[DFT-PBEsol] ruthenium metal in P6_3/mmc, randomly distributed substitutional W on Ru sites, N_defects/N_sites = 12.0/100: crystal density = 13.6 g/cm3, (V − V_perfect)/V_perfect at equal number of lattice sites (uncertainty ≥ 0.5 pp) = 2.0 %
[HSE06 on r²SCAN geometries] a-In-Ga-O (cation ratio In:Ga = 1:2), Ga atom (bonded to 5 O; 3.89 Å from the defect) at an O vacancy holding one H (charge +1; as H on metal; the missing O was bonded to 1 In and 2 Ga; nearest metals Ga at 1.8 Å, Ga at 1.9 Å, In at 2.1 Å, Ga at 3.0 Å and Ga at 3.3 Å) (remark: such values missed their lab check; a learned potential made the glass): gallium-71 quadrupolar coupling C_Q = 9.8 MHz
[DFT (r2SCAN)] V_O carrying 2 extra H atoms near the Al2O3/GaN(0001) heterointerface, depth 1.1 Å in a-Al2O3 from interface 1 with the Ga face (0001) of GaN (remark: one site in one model; a metastable level in HSE06; the passivant doesn't stay bonded at the defect; includes a wider rearrangement of the stack; the same calculation in HSE06 missed its lab check): thermodynamic charge-state transition energy (+4/+3) from the valence band top of GaN = 1.18 eV
[r²SCAN+rVV10 on rev-vdW-DF2 geometries] bare NiAl(110), ordered monolayer of the thiol C6HF5S (R-SH → RS* + ½ H2, R = pentafluorophenyl) (remark: this kind of calculation missed its lab check): grafting density giving the lowest per-molecule energy (of 2.89, 3.46 and 4.33) = 3.46 molecules/nm²
[DD-r²SCAN + one-dimensional multiphonon theory with HSE06 coupling] α-aluminium oxide, hydrogen interstitial adjacent to gallium replacing aluminum (H_{i}–Ga_{Al}), total magnetic moment 0 μB for q = +1 and 1 μB for q = 0, metastable configuration at q = 0 (remark: one charge is never the lowest (negative U); from an extrapolated curve; near or past the s-wave limit, so it only shows fast capture; such values missed their lab check badly, and real capture can be far faster): σn(T = 300 K) for direct multiphonon capture of an electron at a defect of charge +1 = 3.2e-12 cm²
[hybrid DFT (HSE06)] monoclinic zirconium oxide, platinum replacing zirconium (Pt_{Zr}), charge +1, spin 1/2, about C1 symmetry, nucleus: O with 1 Pt at 1.93 Å and 2 Zr at 2.34 to 2.38 Å, with the most spin: integrated p spin density inside the atomic PAW sphere = 0.520 electrons
[r²SCAN with semicore states] amorphous Ga-Zn oxide (Ga:Zn = 1:2), Zn atom (bonded to 4 O at 1.88 to 1.97 Å), defect-free, quenched sample 6 (remark: such values missed their lab check; a learned potential made the glass): ⁶⁷Zn quadrupolar coupling constant C_Q = 15.9 MHz
[LAK on r²SCAN geometries] amorphous mixed oxide of indium, gallium and zinc in the atomic proportions 2:3:1, In atom (bonded to 6 O; 3.99 Å from the defect) at an O vacancy holding one H (charge +1; as H on metal; the missing O was bonded to 2 In and 2 Ga; nearest metals Ga at 1.9 Å, Ga at 2.2 Å, In at 2.4 Å, In at 2.4 Å and Zn at 3.5 Å) (remark: such values missed their lab check, which had only other elements; a learned potential made the glass; the sign means little, as η is near 1): ¹¹⁵In nuclear quadrupole coupling constant (C_Q) = 127 MHz
[HSE06-D3(BJ)//r²SCAN+rVV10] Ge(110) with every top Ge atom bearing a single F, etch step (*Ge)(*GeF)2GeF + NH3(g) → (*Ge)(*GeF)2Ge(NH2) + HF(g) (NH3 replacing F), 1.36 nm² supercell (remark: not checked against measurements): pre-reaction adsorption energy, negative for a bound state = -0.90 eV, ΔEr from isolated reactants to desorbed products = 0.05 eV, best-site net reaction energy including product desorption, relative to the separated reactants = -0.03 eV, reaction energy to the adsorbed products, referenced to the separated reactants, excluding desorption = -0.29 eV, desorption energy (E_des) of the gas-phase product = 0.33 eV
[r²SCAN-D4//ωB97X-D3(BJ)] gas-phase dissociative ionization WOCl4(thf) + e⁻ → WOCl4 + C4H8O⁺ + 2 e⁻, thf: tetrahydrofuran (remark: not checked against measurements): 0 K thermochemical limit for the reaction = 9.75 eV
[r²SCAN+rVV10] Cl2/AlN(10-10), clean surface, not dissociated, surface concentration 1.08E14 cm-2 (remark: at best metastable, as a reacted form is lower in r2SCAN+rVV10): net charge of the adsorbed species by Bader partitioning = -0.51 e, vacuum energy level shift on adsorption = 1.00 eV
[harmonic transition-state theory on RPBE//rev-vdW-DF2] reaction SiH3N(CH3)2* → N(CH3)2* + SiH3* on Si-terminated C54-TiSi2(111) precovered with 3.7 N(CH3)2 per nm², supercell area of 1.36 nm² (remark: the layer rearranges into a higher form than its reference, and a lower one may exist; the barrier may be far too high, as the top wasn't joined to the reactant; no saddle, as the path falls straight to the products; may be too fast, as any rise to the separated fragments isn't counted): log₁₀ of the reaction probability per gas-surface collision at 300 °C, without blocking by the layer = -25.6
[r²SCAN on HSE06 geometries] gallium(III) nitride, manganese replacing gallium adjacent to indium replacing gallium (Mn_{Ga}–In_{Ga}), charge 0, spin 2, about Cs symmetry, nucleus: Ga with 4 N at 1.94 Å, 3.26 Å from the atom with the most spin, mean of 2 alike: ⁶⁹Ga quadrupolar coupling constant CQ = 5.16 MHz, atomic spin population (Voronoi partitioning) = 0.008 electrons
[ωB97M-V//ωB97X-D3(BJ)] protonolysis reaction TaClI4(g) + HCl(g) → TaCl2I3(g) + HI(g) (remark: this method missed its lab check on transition metals' reaction enthalpies): reaction enthalpy ΔHr (298 K) = -22.8 kJ/mol, ΔG of reaction at 100 °C and 1 bar = -23.1 kJ/mol, ΔG of reaction at 200 °C and 1 bar = -23.5 kJ/mol, ΔG of reaction at 300 °C and 1 bar = -24.1 kJ/mol, ΔG of reaction at 400 °C and 1 bar = -24.7 kJ/mol
[DFT-PBEsol] Bi diffusion along the Σ5 (210)[001] symmetric tilt grain boundary in fcc Cu (remark: the same calculation in r2SCAN missed its lab check; may depend on the cell's width): change in diffusion activation energy from bulk to boundary (direction of lowest activation energy) = 0.22 eV, activation energy in the easiest direction minus the bulk value, plus the segregation energy = -1.64 eV
[DFT (LDA)] wurtzite Al0.67Sc0.33N with Mg on 2.08% of the cation sites and Si on 2.08% of the cation sites, stress-free, one quasi-random Al30Sc16SiMgN48 cell, single domain (remark: the same calculation in r2SCAN+rVV10 missed its lab check): piezoelectric strain coefficient d33 = 32.8 pm/V, piezoelectric strain coefficient d31 = -11.6 pm/V, piezoelectric strain coefficient d15 = -2.6 pm/V, effective piezoelectric coefficient d33,f of a clamped film along c = 15.27 pm/V
[r²SCAN with HSE06 band edges + a hydrogenic model with r²SCAN's band mass] inverse spinel dizinc stannate in P4_122, iridium replacing zinc (Ir_{Zn}), Wyckoff 4a site, 6-fold coordinated by O, mean neighbour distance 2.13 Å (remark: spin-orbit coupling matters here, and is left out; less sure for a partly filled d or f shell; the host's gap may be too narrow): trap level Et − Ev (+/0) = 3.24 eV, trap depth Ec − Et (+/0) = 0.03 eV
[LAK on r²SCAN geometries] a-Ga-Zn-O (cation ratio Ga:Zn = 5:1), O atom (bonded to 2 Ga and 1 Zn; 2.67 Å from the defect) at interstitial H (charge -1; as a hydroxyl; nearest metals Ga at 2.5 Å, Zn at 2.6 Å, Ga at 2.7 Å, Zn at 2.8 Å and Ga at 3.0 Å) (remark: such values missed their lab check; a learned potential made the glass; metals trap two of the electrons): ¹⁷O QCC (C_Q) = 4.60 MHz
[RPBE//r²SCAN+rVV10] clean Si0.75Ge0.25(001)-2×1, strained to the lattice of Si (−1.0%), reaction Bi (adatom) + Si (top layer) → Bi (top layer) + Si (adatom) (an adatom's exchange into the top layer), 2.36 nm² cell (remark: not checked against measurements; one random arrangement of the alloy): barrier height = 1.28 eV, activation energy of the reverse reaction = 1.24 eV
[RPBE on rescaled r²SCAN geometries] IrO2 in P42/mnm, He trapped at a vacancy of Ir, He next to 6 O (remark: not checked against measurements): binding energy of interstitial helium to the vacancy excluding ZPE (positive for attraction) = 1.10 eV, energy released when the vacancy captures an interstitial He atom (positive if exothermic, with r²SCAN zero-point correction) = 1.12 eV
[LAK on r²SCAN geometries] amorphous mixed oxide of indium, gallium and zinc in the atomic proportions 1:4:1, O atom (bonded to 1 In, 1 Ga and 1 Zn at 1.86 to 2.06 Å), non-defective cell, melt-quench realization 7 (remark: such values missed their lab check; a learned potential made the glass; the sign means little, as η is near 1): ¹⁷O QCC (C_Q) = -3.65 MHz
[DFT (r2SCAN)] indium(III) phosphide, oxygen interstitial (O_{i}), charge 0, C1 but nearly Cs symmetry, local vibrational mode: the 2nd highest of 5 found about its light atoms (remark: the defect has a further local mode, which wasn't calculated): harmonic wavenumber shift Δν on substituting ¹⁸O for ¹⁶O at the defect's oxygen site = -9.1 cm⁻¹
[r²SCAN+rVV10] bare C-type (bixbyite) In2O3(111), etch step *InF2 + HF(g) → *InF2-F + H (on 1 O), where F is shared with In and In (HF splitting its H-F bond; once the site has reacted with 2 HF), cell area 1.78 nm² (remark: not checked against measurements; an adsorbed atom ends beneath the surface; other bonds change too): E_product,min − E_reactants for the same dissociation, product bonding not necessarily as written = -0.78 eV
[DFT (r2SCAN)] a-In-Zn-O (cation ratio In:Zn = 1:5), Zn atom (bonded to 4 O; to 5 O without the defect; 2.40 Å from the defect) at an O vacancy (charge +2; the missing O was bonded to 2 In and 2 Zn; nearest metals Zn at 2.3 Å, Zn at 2.4 Å, In at 2.4 Å, In at 2.7 Å and Zn at 2.9 Å) (remark: not checked against measurements; a learned potential made the glass; without the cell's charged background, about 0.2 eV higher per unit of positive charge; with the core hole its sign may differ): initial-state Zn 1s core-level binding energy shift relative to the Zn average in the defect-free film = 0.12 eV, initial-state ΔBE(Zn 1s) vs. the same atom without the defect = 0.55 eV
[BEEF-vdW on rescaled rev-vdW-DF2 geometries] outward N diffusion at the Si-terminated (10-11) facet of hexagonal MoSi2, N coverage 5.6 nm⁻² (4 per cell), least strongly bound atom, lowest-energy site at depth 2.15–4.3 Å → lowest-energy subsurface site at depth ≤ 2.15 Å, others stay on the surface (remark: not checked against measurements; the layer reconstructs the surface, and other reconstructions may be lower; a lower route may have been missed): ZPE-uncorrected overall barrier = 0.64 eV
[HSE06+rVV10 on r²SCAN+rVV10 geometries] one Zr atom on free-standing monolayer 1H-MoSe2 with a vacancy of one Mo and all its six Se neighbours (remark: the same calculation in r2SCAN+rVV10 missed its lab check; includes a lasting relaxation of the sheet; the empty opening is metastable): Eb at the lowest-energy site, relative to the free atom (positive = bound) = 9.50 eV, transition-state energy relative to the isolated atom, for passage through the sheet = -8.65 eV, energy change from an adatom on the pristine sheet to the most stable site = -6.92 eV, energy relative to an adatom on the pristine sheet at the transition state for passing through = -6.07 eV
[hybrid DFT (HSE06)] a Si vacancy near the interface of Al2O3 on Si(001), 3.0 Å into the Si from interface 2, the lower (001) face of Si against Al2O3, at a site bonded to 4 Si (remark: one site in one model; includes a wider rearrangement of the stack; a broken-symmetry spin state; this method missed its lab check): effective U for charge state -1 = 0.12 eV
[HISS] tetragonal strontium titanium oxide, tungsten replacing titanium (W_{Ti}), total magnetic moment 0 μB for q = +2 and 1 μB for q = +1 (remark: depends on the cell's size; may include a distortion of the host itself; this method missed its lab check): trap level Et − Ev (2+/+) = 3.69 eV, trap depth Ec − Et (2+/+) = 0.37 eV
[r²SCAN on HSE06 geometries] c-boron nitride, boron vacancy adjacent to magnesium replacing boron (V_{B}–Mg_{B}), charge -1, spin 1/2, about C1 symmetry, nucleus: N with 4 B at 1.55 to 1.58 Å, 2.42 Å from the atom with the most spin (remark: the ground state is unsure; in a test radical the isotropic part was over 25% off the all-electron value): ¹⁴N isotropic hyperfine coupling constant = 6.98 MHz, nitrogen-14 anisotropic hyperfine parameter (A∥ − a)/2 = 2.40 MHz
[PBEsol on HSE06 geometries] β-trisilicon tetranitride, oxygen interstitial adjacent to hafnium replacing silicon (O_{i}–Hf_{Si}), charge -1, spin 1/2, about C1 symmetry, nucleus: Hf with 4 N at 1.99 to 2.08 Å and 1 O at 2.04 Å, part of the defect, 2.04 Å from the atom with the most spin (remark: this charge is never the stable one): atomic spin population (Voronoi partitioning) = -0.005 electrons
[HISS] 4H-carborundum, magnesium replacing silicon adjacent to magnesium replacing silicon (Mg_{Si}–Mg_{Si}), hexagonal and quasi-cubic Si sites, net spin 2 μB at charge 0 and 3 μB at charge -1, metastable configuration at charge 0 (remark: may be a broken-symmetry spin state; the spin is unsure; such values missed their lab check): vertical emission energy for radiative capture of an electron by the defect in charge state 0 = 2.47 eV, optical ionization energy (vertical) for electron detrapping from charge -1 = 3.29 eV, classical (Franck-Condon) emission energy for radiative hole capture at charge -1 = 0.39 eV, vertical optical ionization energy, hole to the valence band, initial charge state 0 = 1.21 eV
[DD-r²SCAN] gallium(III) arsenide, antimony replacing gallium (Sb_{Ga}), total magnetic moment 0 μB for q = +2 and 1 μB for q = +1 (remark: such values missed their lab check): PL band width W(0 K) for electron capture by the +2 state = 0.14 eV, photoluminescence linewidth at 0 K for recombination of a valence-band hole with the defect in charge state +1 = 0.14 eV